DFT results

We ran a collision-limit estimate on CCSD(T)//PBE0-D3(BJ) on the gas-phase reaction PH2(NH2) → PH2 + NH2 (remark: not checked against measurements) and found that its log10 of an upper bound on the high-pressure rate constant in s⁻¹ (200 °C) is -16.6, its log10 of an upper bound on the high-pressure rate constant in s⁻¹ (300 °C) is -10.6 and its log10 of an upper bound on the high-pressure rate constant in s⁻¹ (400 °C) is -6.4.

We ran a collision-limit estimate on ωB97M(2)//PBE0-D3(BJ) on the gas-phase reaction GaMe(OH)2 → Ga(OH)2 + Me (remark: not checked against measurements) and found that its log10 of an upper bound on the high-pressure rate constant in s⁻¹ (200 °C) is -17.8, its log10 of an upper bound on the high-pressure rate constant in s⁻¹ (300 °C) is -11.6 and its log10 of an upper bound on the high-pressure rate constant in s⁻¹ (400 °C) is -7.2.

When the gas-phase reaction ScCl3(CO) → ScCl3 + CO is calculated with a collision-limit estimate on CCSD(T)//PBE0-D3(BJ) (remark: not checked against measurements), the log10 of an upper bound on the high-pressure rate constant in s⁻¹ (200 °C) is 9.3, the log10 of an upper bound on the high-pressure rate constant in s⁻¹ (300 °C) is 10.6 and the log10 of an upper bound on the high-pressure rate constant in s⁻¹ (400 °C) is 11.5.

When the gas-phase reaction MoO2Br2 → MoOBr2 + O is calculated with a collision-limit estimate on ωB97M(2)//PBE0-D3(BJ) (remark: not checked against measurements), the log10 of an upper bound on the high-pressure rate constant in s⁻¹ (200 °C) is -48.7, the log10 of an upper bound on the high-pressure rate constant in s⁻¹ (300 °C) is -37.1 and the log10 of an upper bound on the high-pressure rate constant in s⁻¹ (400 °C) is -28.9.

When the gas-phase reaction AlMe2(hmds) → AlMe2 + hmds (hmds: bis(trimethylsilyl)amido) is calculated with a collision-limit estimate on PBE0-D3(BJ) (remark: not checked against measurements), the log10 of an upper bound on the high-pressure rate constant in s⁻¹ (200 °C) is -29.5, the log10 of an upper bound on the high-pressure rate constant in s⁻¹ (300 °C) is -20.8 and the log10 of an upper bound on the high-pressure rate constant in s⁻¹ (400 °C) is -14.7.

When the gas-phase reaction MoOBr3 → MoOBr2 + Br is calculated with a collision-limit estimate on PBE0-D3(BJ) (remark: not checked against measurements), the log10 of an upper bound on the high-pressure rate constant in s⁻¹ (200 °C) is -13.1, the log10 of an upper bound on the high-pressure rate constant in s⁻¹ (300 °C) is -7.9 and the log10 of an upper bound on the high-pressure rate constant in s⁻¹ (400 °C) is -4.3.

When the gas-phase reaction Te(OtBu)2 → Te(OtBu) + OtBu is calculated with a collision-limit estimate on ωB97M-V//PBE0-D3(BJ) (remark: not checked against measurements), the log10 of an upper bound on the high-pressure rate constant in s⁻¹ (200 °C) is -6.1, the log10 of an upper bound on the high-pressure rate constant in s⁻¹ (300 °C) is -1.5 and the log10 of an upper bound on the high-pressure rate constant in s⁻¹ (400 °C) is 1.7.

When the gas-phase reaction NbF4(OtBu) → NbF4 + OtBu is calculated with a collision-limit estimate on PBE0-D3(BJ) (remark: not checked against measurements), the log10 of an upper bound on the high-pressure rate constant in s⁻¹ (200 °C) is -23.0, the log10 of an upper bound on the high-pressure rate constant in s⁻¹ (300 °C) is -15.5 and the log10 of an upper bound on the high-pressure rate constant in s⁻¹ (400 °C) is -10.3.

When the gas-phase reaction Nb(tBu)Cl4 → NbCl4 + tBu is calculated with a collision-limit estimate on r²SCAN-D4//PBE0-D3(BJ) (remark: not checked against measurements), the log10 of an upper bound on the high-pressure rate constant in s⁻¹ (200 °C) is 8.1, the log10 of an upper bound on the high-pressure rate constant in s⁻¹ (300 °C) is 10.1 and the log10 of an upper bound on the high-pressure rate constant in s⁻¹ (400 °C) is 11.5.

We ran a collision-limit estimate on ωB97M-V//PBE0-D3(BJ) on the gas-phase reaction GaMe2(SMe) → GaMe2 + SMe (remark: not checked against measurements) and found that its log10 of an upper bound on the high-pressure rate constant in s⁻¹ (200 °C) is -19.7, its log10 of an upper bound on the high-pressure rate constant in s⁻¹ (300 °C) is -13.1 and its log10 of an upper bound on the high-pressure rate constant in s⁻¹ (400 °C) is -8.4.

We ran a collision-limit estimate on ωB97M(2)//PBE0-D3(BJ) on the gas-phase reaction RuCp(dmpd) → RuCp + dmpd (dmpd: 2,4-dimethylpentadienyl) (remark: not checked against measurements; far from the other functionals) and found that its log10 of an upper bound on the high-pressure rate constant in s⁻¹ (200 °C) is -40.4, its log10 of an upper bound on the high-pressure rate constant in s⁻¹ (300 °C) is -29.7 and its log10 of an upper bound on the high-pressure rate constant in s⁻¹ (400 °C) is -22.2.

When the gas-phase reaction YCl2(NHMe) → YCl2 + NHMe is calculated with a collision-limit estimate on CCSD(T)//PBE0-D3(BJ) (remark: not checked against measurements), the log10 of an upper bound on the high-pressure rate constant in s⁻¹ (200 °C) is -24.8, the log10 of an upper bound on the high-pressure rate constant in s⁻¹ (300 °C) is -17.2 and the log10 of an upper bound on the high-pressure rate constant in s⁻¹ (400 °C) is -11.9.